silicon dioxide (P2_1/c, no. 14), under biaxial strain of -2.25% in the (100) plane | GGA-PBEsol (remark: doubtful) | hole effective mass (harmonic mean over directions) 2.824 m₀
Al4ZrGeS10 (Amm2), -0.5% biaxial strain in the (100) plane | TASK | hole effective mass (harmonic mean over directions) 0.577 m₀
AsBa4Br2Sb (I-4m2, no. 119) | AM05 | hole effective mass (harmonic mean over directions) 0.439 m₀
BaO3Pd (P6_3mc, no. 186), lattice parameters set to CaPdO3 values | HSE (remark: doubtful) | hole effective mass (harmonic mean over directions) 1.819 m₀
Ca2CdPSb (Cmc21), -1% uniaxial strain along [100] | r²SCAN | hole effective mass (harmonic mean over directions) 0.422 m₀ | ΔE vs. the undeformed cell 0.797 meV atom⁻¹ | uniaxial tensile stress (negative in compression) -0.884 GPa
RbNa2Bi (Pmmn) | TASK (remark: doubtful) | hole effective mass (harmonic mean over directions) 0.612 m₀
InS (Pnnm) | BLYP | hole effective mass (harmonic mean over directions) 0.571 m₀
As2SSe2 (C2/m), at 1 GPa | rev-vdW-DF2 | hole effective mass (harmonic mean over directions) 0.387 m₀ | median of the optical transition energies 2.341 eV
CuK5O2Te (P4/mmm, no. 123) | GGA-PBEsol (remark: doubtful) | hole effective mass (harmonic mean over directions) 2.699 m₀
α-N (Pa-3), +2.25% shear strain between [001] and [110] | HSE06+D3(BJ) (remark: doubtful) | hole effective mass (harmonic mean over directions) 8.401 m₀
AcFeH6Li (P3m1, no. 156), under uniaxial strain of -1% in the [0001] direction | r²SCAN (remark: doubtful) | hole effective mass (harmonic mean over directions) 7.201 m₀
GeMg2P4Si (I-4, no. 82) | r²SCAN | hole effective mass (harmonic mean over directions) 0.360 m₀
AgCuS3Sc2Te (Cm, no. 8) | vdW-DF | hole effective mass (harmonic mean over directions) 0.838 m₀
N4S3SeSr10 (P1, no. 1), under biaxial strain of -2% in the (010) plane | MS0 | hole effective mass (harmonic mean over directions) 1.963 m₀
F12HfMnTl4 (R-3m, no. 166), P = 6 GPa | LAK | hole effective mass (harmonic mean over directions) 1.773 m₀ | maximum local spin moment 2.780 μB
Ge6Se8Sn (R-3, no. 148), under +3.6% shear between [1-100] and [0001] | rev-vdW-DF2 (remark: doubtful: the gap is so narrow that the bands may be inverted) | hole effective mass (harmonic mean over directions) 1.029 m₀